First-principles data

Calculations on a sulfur atom occupying an oxygen lattice site in Cs4RuO4 in I4/m, No. 87 (1 in every 16 substituted) with r2SCAN+D3(BJ)-ATM (remark: not the ground state) yield a net spin moment of the cell of 8 μB and a largest spin moment on one atom of 1.159 μB.
Calculations on Bi2AsTe(10-10) in R-3m, No. 166 (6.5-Å-thick slab) with DFT-LDA yield a work function of 4.43 eV.
With PET-MAD-S 1.6 (machine-learned potential), we obtain for Ir3Rh(111) in Pm-3m, No. 221 (8.8-Å-thick slab) a surface energy of 2.44 J/m².
Calculations on Sr3Mg2Al4(010) in C2/m, No. 12 (9.6-Å-thick slab) with HSE yield a work function of 3.25 eV.
Calculations on a two-dimensional structure of U4O8Br3Cl with GGA-PBEsol (remark: doubtful) yield a work function of 5.61 eV.
Calculations on a neutral carbon interstitial in W3Mo5 in Im-3m, No. 229 (32-atom simulation cell) with BEEF-vdW yield a density of states within about 0.4 eV of the Fermi level of 0.623 states/eV per atom.
With r²SCAN, we obtain for MgLa2N2(100) in I4/mmm, No. 139 (9.3-Å-thick slab) a surface energy of 1.19 J/m².
Calculations on a neutral Mn vacancy in MnHgSe2 in P63/mmc (32-atom cell, from the pure elements) with mBEEF (remark: doubtful: it includes the strain energy of another functional's geometry) yield a formation energy of 3.93 eV.
Calculations on Pb2CdSnS4 in Pmm2, No. 25 with HSE yield a theoretical widest gap near the Fermi level of 0.206 eV and a theoretical gap between filled and empty levels of 0.206 eV.
Calculations on the (010) surface of Pd6AuZn2 in Fmmm (10.9 Å film) with r²SCAN yield a surface energy of 1.65 J/m².
With HSE, we obtain for a tantalum atom occupying a cadmium lattice site in wurtzite-stannite Cu2CdSiS4 (1 in every 4 substituted) a substitution energy of 2.67 eV.
Calculations on neutral interstitial bismuth in CuHf2Bi3 in P-4m2, No. 115 (24-atom supercell, referenced to the pure elements) with r2SCAN+SOC (remark: doubtful: it includes the strain energy of another functional's geometry) yield a formation energy of 0.87 eV.